Simulation summary

compound & space group & case & functional & remark & gradient of formation energy against tensile biaxial strain, (001) plane, charge -1, p-type limit (E$_F$ at VBM) [meV/%] & dE_f/dε for uniaxial stress ∥ [100] (ε > 0 in tension, q = -1, E$_F$ = E$_{VBM}$, min. over orientations) [meV/%] & formation energy change per unit tensile strain under [100] uniaxial stress, highest value over orientations, q = -1, E$_F$ at the valence band maximum [meV/%] \\
\hline
α-Al$_2$O$_3$ & R$\bar{3}$c & Mg–Ca defect pair (Mg$_{Al}$–Ca$_{Al}$), in its lowest form at each charge & DD-r2SCAN & the supercell may bias an open shell's anisotropy; not checked against measurements & -585 & -254 & -175 \\